| compound | case | theory | remark | result |
|---|---|---|---|---|
| (111) surface of silicon with one F atop every top-layer Si atom | etch step (*Si)3Si• + HF(g) → (*Si)3SiF + H(g) (the dangling bond taking F from HF), 1.15 nm^2 surface supercell | r2SCAN+rVV10 | not checked against measurements | energy of the separated products relative to the separated reactants 0.23 eV |
| beta-Si₃N₄ (0001) surface, 6.0 NH₂/nm² + 6.0 NH/nm² | reaction N-MoCl4* + NH3 → N-MoCl3(NH2)* + HCl (co-reactant's ligand exchange; following N-H* + MoCl5 → N-MoCl4* + HCl; the grafted Mo is bonded to one N of the surface; one surface proton has also moved), periodic surface cell, 1.50 nm² | RPBE//r2SCAN+rVV10 | not checked against measurements; other bonds change too | reaction energy with both reactants and products at infinite separation 0.63 eV; E(adsorbed products) − E(separated reactants), before desorption 0.44 eV; desorption energy of the gaseous product 0.19 eV |
| the reaction CH3C(C)C(C)(CH3)O* → CH3C(C)C(CH3)O* + C* on Ru(0001) | - | RPBE//rev-vdW-DF2 | not checked against measurements | ΔE of reaction with adsorbates at infinite separation -0.74 eV |
| (3 NH₂ + 1 NH₃) per 4 top Al atoms on AlN(0001) | reaction N-H* + Ru(EtCp)(dmpd) → N-Ru(EtCp)* + Hdmpd (Ru(EtCp)(dmpd) = (2,4-dimethylpentadienyl)(ethylcyclopentadienyl)ruthenium), simulation cell cross-section 1.00 nm² | r2SCAN+rVV10 | not checked against measurements; the polar slab has an unscreened field | reaction energy to the fully separated products, referenced to the separated reactants 0.39 eV |
| amorphous GeS2 | reaction Ge-S + H2O → Ge-OH + H-S of one molecule with one Ge-S bond, at one 2.22 Å bond picked as typical, with the attacked Ge bonded to 4 S, and the leaving S to 2 Ge at an angle of 100° to the bond | r2SCAN+rVV10 | this method missed its lab check on reaction energies; a learned potential made the glass | energy of the product minus that of the free molecule plus the empty glass 0.52 eV |
| reaction cyclo[CH(SiI)CHCHCHCH]* → cyclo[CH(Si)CHCHCHCH]* + I* on Si-terminated hexagonal MoSi2(10-11) | - | rev-vdW-DF2 | not checked against measurements; the surface itself rearranges | ΔE of reaction with adsorbates at infinite separation -0.53 eV |
| clean TiN(100) | reaction MoF6 → MoF5* + F*, simulation cell cross-section 1.16 nm² | rev-vdW-DF2//r2SCAN+rVV10 | not checked against measurements; the path was followed in a higher electronic state | energy of the adsorbed products relative to the separated reactants -5.76 eV |
| *W(OH) → *WO + *H over W(110) | - | RPBE//rev-vdW-DF2 | this method puts whole depositions too far uphill | ΔE of reaction with adsorbates at infinite separation -0.38 eV |
| amorphous SiO₂ with 4.1 OH per 100 Å² of surface | reaction Ru(dmbd)(CO)3 → Ru(dmbd)(CO)2* + CO (Ru(dmbd)(CO)3 = tricarbonyl(2,3-dimethylbutadiene)ruthenium) at a full inhibitor layer of (dimethylamino)trimethylsilane (bound by SiMe3(NMe2) + H* → SiC3H9* + C2H7N; 2.8 per nm²), less one molecule per cell,, simulation cell cross-section 1.45 nm² | optB88-vdW//r2SCAN+rVV10 | not checked against measurements; a spectator ligand has slipped on or left its metal; one patch of a glass that a learned potential made; the slab has a lower form | reaction energy to the fully separated products, referenced to the separated reactants 1.62 eV |
| SiFI₃(ads) → SiFI₂(ads) + I(ads) on Si-terminated NbSi₂(101̄2) | - | r2SCAN+rVV10//rev-vdW-DF2 | not checked against measurements | ΔE of reaction with adsorbates at infinite separation -1.65 eV |
| decomposition of AlH(CH₃)₂* to Al(CH₃)₂* + H* on the Al/Ni termination of NiAl(110) in the presence of preadsorbed aluminum (12.8 atoms/nm²) | cell cross-section 0.94 nm^2 | r2SCAN+rVV10//rev-vdW-DF2 | this method puts whole depositions too far uphill; an adsorbed state may be short-lived | ΔE of reaction with adsorbates at infinite separation 0.21 eV |
| CH₃C(C)CH* → CH₃CC* + CH* on Al-terminated Al₃Ti(110) | - | rev-vdW-DF2 | not checked against measurements | ΔE of reaction with adsorbates at infinite separation 0.60 eV |